First-principles data

| Formula | Space group | Method | Electron band mass [m0] |
|---|---|---|---|
| monoclinic InSeF | C2/m | r2SCAN+rVV10 | 0.25 |
| monoclinic Na2Fe(AsO4)(CO3) | P21/m | r2SCAN+U | 18.00 |
| K2(H3PO4)(SeO4) | Pc | r²SCAN | 0.74 |
| orthorhombic C16H18O2 | Fdd2 | r2SCAN+rVV10 | 5.50 |